Computed values

r²SCAN predicts that ZrNbSi (space group I4/mmm) has a density of 6.48 g/cm³, an energy above competing phases of 6 meV/atom, a cohesive energy of 6.40 eV/atom and a states at Fermi level of 0.45 per eV per atom.